| formula | symmetry | system | theory | remark | result |
|---|---|---|---|---|---|
| 3C-SiC | F-43m, cubic | point defect Br(C), charge +1, no free-carrier scattering, 1e20 defects/cm³ | HSE06 (partly with r2SCAN force constants) + T-matrix and Boltzmann transport | the same calculation in r2SCAN missed its lab check on dopants that give free carriers; the defect's scattering is probably a little low; from a small supercell, whose images affect the defect strongly | mean defect scattering rate of 2 THz phonons 0.72 ns⁻¹; mean defect scattering rate of 3 THz phonons 7.7 ns⁻¹; mean defect scattering rate of 4 THz phonons 180 ns⁻¹; mean defect scattering rate of 6 THz phonons 110 ns⁻¹; mean defect scattering rate of 8 THz phonons 120 ns⁻¹; mean defect scattering rate of 12 THz phonons 100 ns⁻¹ |
| reaction Ti(N(CH3)2)2Cl2* → Ti(N(CH3)2)Cl2* + N(CH3)2* on Si-terminated C54-TiSi2(111) precovered with 17.6 Ti per nm² | - | 1.36 nm² cell | RPBE//rev-vdW-DF2 | the program warned about an electronic state | transition-state energy referenced to the vapor-phase reactant -2.18 eV; ΔETS relative to the clean surface (gas-phase reference for both) -2.57 eV |
| amorphous Ga-Zn oxide (Ga:Zn = 1:2) | - | Zn atom (bonded to 4 O; 3.74 Å from the defect) at an O vacancy holding two H (charge +2; as one H on metal and a hydroxyl; the missing O was bonded to 1 Ga and 3 Zn; nearest metals Ga at 1.7 Å, Zn at 2.1 Å, Zn at 2.3 Å, Zn at 2.9 Å and Ga at 3.4 Å) | DFT-r2SCAN | not checked against measurements; a learned potential made the glass; without the cell's charged background, about 0.2 eV higher per unit of positive charge; with the core hole its sign may differ | initial-state ΔBE(Zn 1s) vs. the Zn mean in the defect-free film 0.02 eV; initial-state zinc 1s core-electron binding energy minus that of the same atom without the defect -0.02 eV |
| InP(110) (clean surface) | - | In atom (in C2H6In; bonded to 2 C, and to P and In of the surface) of reacted InMe3 (split into C2H6In (on In and P) and CH3 (on P)), coverage 0.68 per nm² | PBEsol ΔSCF on r2SCAN+rVV10 geometries | its lab check passed, but had no case like this; other products may be lower | indium 3d5/2 core-electron binding energy shift (ΔCEBE) from the same level in the substrate -0.63 eV |
| amorphous Ga-Zn oxide (Ga:Zn = 5:1) | - | Ga atom (bonded to 4 O; 3.89 Å from the defect) at an O vacancy holding one H (charge +1; as H on metal; the missing O was bonded to 3 Ga; nearest metals Ga at 1.7 Å, Ga at 2.7 Å, Ga at 2.8 Å, Ga at 3.1 Å and Ga at 3.4 Å) | HSE06 on r2SCAN geometries | such values missed their lab check; a learned potential made the glass | C_Q(⁷¹Ga) -18.4 MHz |
| the reactant complex of the gas-phase protolysis IrCl(CO)3 + (CH3)3CNH2 → Ir((CH3)3CNH)(CO)3 + HCl | - | singlet | PW6B95-D3(BJ)//ωB97X-D3(BJ) | not checked against measurements | enthalpy change from the free reactants at 298 K -29.3 kJ mol⁻¹ |
| an N dangling bond (backed by two Si and one Ga) with added H near the interface of Si3N4 on the polar faces of GaN | - | 1.3 Å into the amorphous Si3N4 from interface 1, the Ga face, (0001), of GaN against Si3N4 | DFT-HSE06 | one site in one model; a lower structure may be missing; not checked against measurements | BE w.r.t. free H atom (positive = bound, midgap EF in GaN) 3.96 eV; H binding energy Eb (free-atom reference, positive if bound, EF at the GaN CBM) 2.35 eV |
| reaction Ni(EtCp)2(g) + 7/4 HCHO(g) → Ni(s) + 9/4 cyclo[C(CHCH3)CHCHCHCH](g) + 7/4 H2O(g) | - | - | rev-vdW-DF2 | this method missed its lab check, putting depositions too far uphill | ΔE_rxn (electronic) -0.59 eV; reaction free energy at 200 °C with each gas at 1 bar -1.50 eV; reaction free energy at 300 °C with each gas at 1 bar -1.69 eV; reaction free energy at 400 °C with each gas at 1 bar -1.88 eV |
| cubic Ag | Fm-3m, cubic | nitrogen interstitial at an edge dislocation with Burgers vector b = 1/2⟨110⟩, Burgers vector 1/2⟨110⟩, line along ⟨112⟩, glide plane (111), one defect per 9.9 Å of line | DFT-PBEsol | - | dNN(N) at the dislocation core 2.15 Å; Löwdin atomic charge of N at the dislocation core -1.17 e; lowest-energy site to core center distance 5.2 Å; ΔV/V (Voronoi) of its most favorable site in the clean core 4.3 % |
| SiHCl3* dissociation to SiHCl2* + Cl* on the Co/Si termination of CoSi(100), EtCp-precovered at 1.9 nm⁻² | - | 1.56 nm² cell | r2SCAN+rVV10//rev-vdW-DF2 | the same calculation in rev-vdW-DF2 missed its lab check on clean surfaces' barriers; DFT didn't follow the whole path; the slab's lower magnetic state isn't used; it binds differently on the clean surface; the clean surface's cell may differ in width | ΔETS relative to the clean surface (gas-phase reference for both) 0.87 eV |
| V_O near the orthorhombic Hf0.5Zr0.5O2(100)/amorphous Al2O3 interface | - | 2.3 Å into the amorphous Al2O3 from interface 1, total charge 0, reaction: the O vacancy + H2 → 2 H on its cations | r2SCAN + transition-state theory with a kT/h prefactor | one path at one site in one model; not checked against measurements | log10(kf/s⁻¹) with zero-point energy correction at 125 °C 3.3; log10(kf/s⁻¹) with zero-point energy correction at 400 °C 7.5; log10 of the ZPE-corrected reverse rate constant in s⁻¹ at 125 °C -13.1; log10 of the ZPE-corrected reverse rate constant in s⁻¹ at 400 °C -2.2 |
| Zn diffusion in bulk hcp Ru | - | - | DFT-PBEsol | the same calculation in r2SCAN missed its lab check | Em of the substitutional Zn–Ru vacancy pair 2.23 eV |
| the reaction SiN(CH3)2* + H* → HN(CH3)2* + Si* on Si-terminated ZrSi2(021) (axes c < a < b) | - | - | optB88-vdW//rev-vdW-DF2 | the same calculation in rev-vdW-DF2 missed its lab check; the saddle is only one stage's, and another may be higher; DFT didn't follow the whole path | activation barrier with respect to the separately adsorbed reactants 1.74 eV |
| Hf(NMe2)4 adsorbed on fluorinated monoclinic ZrO2(001), with 7.5 bridging F per nm² | - | coverage 0.93 per nm², intact | r2SCAN+rVV10 | - | shortest bond length between an N atom of the adsorbate and an Zr atom of the surface 2.27 Å; shortest bond length between an Hf atom of the adsorbate and an F atom of the surface 2.37 Å; shortest bond length between an Hf atom of the adsorbate and an O atom of the surface 2.17 Å; largest-magnitude change in Hf-N bond length on adsorption (signed) 0.283 Å; largest-magnitude change in C-N bond length on adsorption (signed) 0.036 Å; largest-magnitude change in C-H bond length on adsorption (signed) -0.012 Å |
| non-crystalline InGaZnO4 carrying 6.9 OH per nm² of surface | - | Cl atom (in Cl3HOTa; bonded to Ta) of the adsorbed product of the step O-TaCl4* + H2O → O-TaCl3(OH)* + HCl (earlier: TaCl5 binds at O-H and loses Cl as HCl), coverage 0.86 per nm² | PBEsol ΔSCF on r2SCAN+rVV10 geometries | not checked against measurements; one small patch, and a learned potential made the glass; the surface is metastable, as it has a lower form; the product may have lower forms | Cl 2p3/2 core-level shift vs. the mean of the 5 Cl atoms bonded to Ta in gas-phase TaCl5 -2.00 eV |
| hydroxylated (101) face of α-cristobalite SiO2 with 4.9 OH nm⁻² present as single silanols | - | band of the antisymmetric N-C stretch of CH3 bonded to N (the highest in wavenumber of 3 such; one mode per cell) at the reacting site after the step Hf-O-H* + SiH(NMe2)3 → Hf-O-SiH(NMe2)2* + HNMe2 (earlier: HfCl4 binds at O-H and loses Cl as HCl, then H2O replaces the grafted group's Cl with OH, releasing HCl (three times)), 1.6 nm² cell | r2SCAN+rVV10 | the product may have lower forms | bond length averaged over the stretching bonds 1.451 Å; axial component of the bond's Cartesian interatomic force constant 21.2 eV/Å² |
| gaseous In(O)Me | - | name: methyloxoindium | binary-encounter-Bethe (BEB) theory on G0W0 levels//ωB97X-D3(BJ) | not checked against measurements | k_ion (Maxwellian electrons, kBT = 2 eV) 4.2e-16 m³/s; k_ion (Maxwellian electrons, kBT = 3 eV) 2.8e-15 m³/s; k_ion (Maxwellian electrons, kBT = 5 eV) 1.5e-14 m³/s; k_ion (Maxwellian electrons, kBT = 10 eV) 7e-14 m³/s |
| H/Ge(111) at 1 ML coverage (one H atop each surface Ge) | - | band of the rock of CH3 bonded to Si (the highest in wavenumber of 3 such; 3 modes per cell) at the reacting site after the step Ge-H* + SiMe3(NMe2) → Ge-SiMe3* + HNMe2, 1.2 nm² cell | rev-vdW-DF2 | the product may have lower forms | intensity-weighted harmonic frequency ΣI_iω_i/ΣI_i 827 cm-1 |
| Mo3Si | Pm-3n | Co migration by the vacancy mechanism, on Mo's site, paired with a vacancy of Mo | RPBE on r2SCAN geometries | - | transition-state cobalt magnetic moment 0 Bohr magnetons |
| dissociation of Mo(NH3)Br* into MoBr* and NH3* on Mo/N-terminated β-Mo2N(001) | - | - | harmonic transition-state theory on RPBE//rev-vdW-DF2 | - | log10 of the forward rate constant in s⁻¹ at 200 °C 7.5; log10 of the forward rate constant in s⁻¹ at 300 °C 8.4; log10 of the forward rate constant in s⁻¹ at 400 °C 9.0 |
| amorphous Ga-Zn oxide (Ga:Zn = 1:5) | - | O atom (bonded to 1 Ga and 3 Zn at 1.90 to 2.36 Å), defect-free, quenched sample 4 | HSE06 on r2SCAN geometries | such values missed their lab check; a learned potential made the glass | ¹⁷O NMR quadrupolar coupling parameter C_Q -2.90 MHz |
| gaseous PtF(acac) | - | name: (acetylacetonato)fluoroplatinum | binary-encounter-Bethe (BEB) theory on G0W0 levels//ωB97X-D3(BJ) | not checked against measurements | k_ion (Maxwellian electrons, kBT = 2 eV) 6.7e-16 m³/s; k_ion (Maxwellian electrons, kBT = 3 eV) 5e-15 m³/s; k_ion (Maxwellian electrons, kBT = 5 eV) 3.1e-14 m³/s; k_ion (Maxwellian electrons, kBT = 10 eV) 1.6e-13 m³/s |
| Si(NHSiH3)F2-NHSiH3 (silicon nitride cluster model) + H3PO4 in water at the first intermediate of Si-N cleavage | - | 3 further explicit waters, etchant at 1 mol/L, associative path; at this point: adduct | ωB97M-V/SMD//B3LYP-D4 | - | Wiberg bond order of the new Si–O bond 0.37 |
| cubic Si | Fd-3m, cubic | interstitial helium atom at a 90° Shockley partial dislocation, Burgers vector 1/6⟨112⟩, line along ⟨110⟩, glide plane (111), core structure: glide set, with the double-period reconstruction, one defect per 15.4 Å of line | HSE06 on r2SCAN geometries | not checked against measurements | most stable charge state at the dislocation core with the Fermi level at mid-gap 0.00 e; lowest-formation-energy charge state in the bulk crystal, EF at midgap 0.00 e |